Crystal	Case	Functional	Remark	Result
reaction SiCl* + H* → HCl* + Si* on Si-terminated C49-TiSi2(021) (axes a < c < b)	-	harmonic transition-state theory on r2SCAN+rVV10//rev-vdW-DF2	the same calculation in rev-vdW-DF2 missed its lab check on barriers	log₁₀(k_1/s⁻¹), forward step, per site with θ = 1 for each adsorbed reactant, T = 200 °C -6.7; log₁₀(k_1/s⁻¹), forward step, per site with θ = 1 for each adsorbed reactant, T = 300 °C -3.1; log₁₀(k_1/s⁻¹), forward step, per site with θ = 1 for each adsorbed reactant, T = 400 °C -0.7; 300 °C reverse rate constant per site at unit coverages, log10(k/s⁻¹) 10.0
*CH3CHO → *CH3CO + *H over Rh(111)	-	harmonic transition-state theory on optB88-vdW//rev-vdW-DF2	the same calculation in rev-vdW-DF2 missed its lab check on barriers; the saddle is mainly another motion than the bond's breaking	log10(k_f/s⁻¹) at 200 °C 11.4; log10(k_f/s⁻¹) at 300 °C 11.8; log10(k_f/s⁻¹) at 400 °C 12.1; 300 °C reverse rate constant per site at unit coverages, log10(k/s⁻¹) 4.7; log10 of the reactive sticking probability at 300 °C 0.0
TiNF3(a) → TiNF2(a) + F(a) on TiN(100)-N/Ti	-	harmonic transition-state theory on RPBE//rev-vdW-DF2	-	log10(k_f/s⁻¹) at 200 °C -0.9; log10(k_f/s⁻¹) at 300 °C 1.5; log10(k_f/s⁻¹) at 400 °C 3.3; 300 °C reverse rate constant per site at unit coverages, log10(k/s⁻¹) 4.4
surface step CCC* ⟶ C2* + C* on the silicon-terminated (112) facet of tetragonal MoSi2	-	harmonic transition-state theory on optB88-vdW//rev-vdW-DF2	the same calculation in rev-vdW-DF2 missed its lab check on barriers; the surface itself rearranges	log10(k_f/s⁻¹) at 200 °C -5.5; log10(k_f/s⁻¹) at 300 °C -2.3; log10(k_f/s⁻¹) at 400 °C 0.0; 300 °C reverse rate constant per site at unit coverages, log10(k/s⁻¹) 7.0
HCOOH* → COOH* + H* on ethylbenzene-precovered Ru(0001) (1.3 molecules/nm²)	1.59 nm² cell, PhEt: ethylbenzene	harmonic transition-state theory on r2SCAN+rVV10//rev-vdW-DF2	the same calculation in rev-vdW-DF2 missed its lab check on clean surfaces' barriers	log10(k_f/s⁻¹) at 200 °C 13.0; log10(k_f/s⁻¹) at 300 °C 13.0; log10(k_f/s⁻¹) at 400 °C 12.9; 300 °C reverse rate constant per site at unit coverages, log10(k/s⁻¹) 1.9
reaction Ir(EtCp)(CO)2* + O* → Ir(CO)2* + cyclo[C(CH2CH3)(O)CHCHCHCH]* on Ir(111)	-	harmonic transition-state theory on RPBE//rev-vdW-DF2	the saddle is only one stage's, and another may be higher; a lower path, on which other bonds change too, may exist; a much lower path may exist; DFT didn't follow the whole path	log₁₀(k_1/s⁻¹), forward step, per site with θ = 1 for each adsorbed reactant, T = 200 °C -2.3; log₁₀(k_1/s⁻¹), forward step, per site with θ = 1 for each adsorbed reactant, T = 300 °C 0.5; log₁₀(k_1/s⁻¹), forward step, per site with θ = 1 for each adsorbed reactant, T = 400 °C 2.4; 300 °C reverse rate constant per site at unit coverages, log10(k/s⁻¹) -2.2
the reaction Mo(N(CH3)2)3* → Mo(N(CH3)2)2* + N(CH3)2* on Mo(110)	-	harmonic transition-state theory on rev-vdW-DF2	this method missed its lab check on barriers	log10(k_f/s⁻¹) at 200 °C 7.4; log10(k_f/s⁻¹) at 300 °C 8.4; log10(k_f/s⁻¹) at 400 °C 9.0; 300 °C reverse rate constant per site at unit coverages, log10(k/s⁻¹) 1.1
reaction CuCl* + Al* → AlCl* + Cu* on Al-terminated θ-CuAl2(001) precovered with 15.7 Al per nm²	surface cell area 1.46 nm²	harmonic transition-state theory on optB88-vdW//rev-vdW-DF2	the same calculation in rev-vdW-DF2 missed its lab check on clean surfaces' barriers; the surface itself rearranges; an adsorbed state may be short-lived; it may split as it lands; the barrier may be too low, as DFT didn't follow the whole path; only an estimate, as no saddle converged	log₁₀(k_1/s⁻¹), forward step, per site with θ = 1 for each adsorbed reactant, T = 200 °C 8.4; log₁₀(k_1/s⁻¹), forward step, per site with θ = 1 for each adsorbed reactant, T = 300 °C 9.1; log₁₀(k_1/s⁻¹), forward step, per site with θ = 1 for each adsorbed reactant, T = 400 °C 9.7
ligand detachment step on Al3Ta(110) with Al termination (Ta(CH3C(CH2)CH3)F4* → TaF4* + CH3C(CH2)CH3*)	-	harmonic transition-state theory on r2SCAN+rVV10//rev-vdW-DF2	the same calculation in rev-vdW-DF2 missed its lab check on barriers; the barrier may be too low, as DFT didn't follow the whole path	log10(k_f/s⁻¹) at 200 °C 2.4; log10(k_f/s⁻¹) at 300 °C 4.3; log10(k_f/s⁻¹) at 400 °C 5.6; 300 °C reverse rate constant per site at unit coverages, log10(k/s⁻¹) 4.3
reaction SiH2* → SiH* + H* on Si-terminated ZrSi2(021) (axes c < a < b)	-	harmonic transition-state theory on optB88-vdW//rev-vdW-DF2	the same calculation in rev-vdW-DF2 missed its lab check on barriers	log10(k_f/s⁻¹) at 200 °C 10.6; log10(k_f/s⁻¹) at 300 °C 11.0; log10(k_f/s⁻¹) at 400 °C 11.4; 300 °C reverse rate constant per site at unit coverages, log10(k/s⁻¹) 6.6
SiN(CH3)2* + H* → HN(CH3)2* + Si* step on the Si-terminated (111) facet of NiSi2	-	harmonic transition-state theory on RPBE//rev-vdW-DF2	the saddle is only one stage's, and another may be higher; DFT didn't follow the whole path	log₁₀(k_1/s⁻¹), forward step, per site with θ = 1 for each adsorbed reactant, T = 200 °C 6.3; log₁₀(k_1/s⁻¹), forward step, per site with θ = 1 for each adsorbed reactant, T = 300 °C 7.6; log₁₀(k_1/s⁻¹), forward step, per site with θ = 1 for each adsorbed reactant, T = 400 °C 8.6; 300 °C reverse rate constant per site at unit coverages, log10(k/s⁻¹) 6.8
reaction WCp2* → W(cyclo[CCHCHCHCH])(Cp)* + H* on W(110)	-	harmonic transition-state theory on RPBE//rev-vdW-DF2	-	log10(k_f/s⁻¹) at 200 °C 9.7; log10(k_f/s⁻¹) at 300 °C 10.3; log10(k_f/s⁻¹) at 400 °C 10.7; 300 °C reverse rate constant per site at unit coverages, log10(k/s⁻¹) 2.1